Computed values

According to PBEsol, a neutral germanium-site vacancy (next to 1 Mo, 5 Si and 4 W) in WMoGe2Si2 in P4mm (periodic cell with 24 atoms) has a density of states within about 0.4 eV of the Fermi energy of 0.371 states/eV per atom. At the PBEsol level, PdSe (palladium(II) selenide) in P63/mmc shows a density of states within about 0.4 eV of the Fermi energy of 0.538 states/eV per atom.